{"formula": "Ag2 Cu4 Pt1", "sg": "R3m", "xc": "EAM (force field)", "bulk modulus [GPa]": 123}
{"formula": "BaMg2AgZn", "sg": "I4mm", "xc": "GGA-PBEsol", "bulk modulus [GPa]": 38}
{"formula": "Cr1 Ge1 Mn1 V1", "sg": "F4̄3m", "xc": "GGA-PBEsol", "remark": "doubtful", "bulk modulus [GPa]": 222}
{"formula": "As2 Ba1 Sc2", "sg": "I4/mmm", "xc": "PET-OMat-S (machine-learned potential)", "bulk modulus [GPa]": 39}
{"formula": "Ag1 Li1 Sc2 Se4", "sg": "I4̄", "xc": "PET-OMAD-S (machine-learned potential)", "bulk modulus [GPa]": 40}
{"formula": "Ag1 B1 S2", "sg": "I4̄2d", "xc": "GGA-PBEsol", "bulk modulus [GPa]": 105}
{"formula": "Pb3 S1 Se1 Te1", "sg": "C2/m", "xc": "MACE-MPA-0 (machine-learned potential)", "bulk modulus [GPa]": 40}
{"formula": "Cd1 Mg1 Te6 Zn4", "sg": "Cm", "xc": "SevenNet-l3i5+D3(BJ) (machine-learned potential)", "bulk modulus [GPa]": 46}